First-principles data

Calculations on InAlO3 (space group R3c, rhombohedral) ((0001) in-plane biaxial strain of +2%) with DFT-PBEsol yield a theoretical smallest direct gap of 2.008 eV.
Calculations on CuInO2 (space group P4mm) with LAK (remark: doubtful: it includes the strain energy of another functional's geometry) yield a formation energy of -1.01 eV/atom.
With SevenNet-l3i5 (machine-learned potential), we obtain for Ta2S5 (space group C2/m, monoclinic) a formation energy of -0.69 eV/atom.
With DFT-PBEsol, we obtain for AuAgHg2 (space group Pmm2, orthorhombic) (-2.25% biaxial strain in (001), no Poisson relaxation) a density of states at the Fermi level of 0.316 states/eV per atom and a mean in-plane stress, positive in tension of -6.160 GPa.